Computed values

compound; system; theory; shortest bond from adsorbate Ti to surface Co [Å]
Ti(OMe)4 adsorbed on bare Co(0001); non-dissociative adsorption, θ = 0.68 nm⁻²; vdW-DF2; 2.43
Ti(OMe)4 adsorbed on bare CoSi2(111), ending in a Si-Co-Si trilayer; non-dissociative adsorption, θ = 0.91 nm⁻²; vdW-DF2; 2.58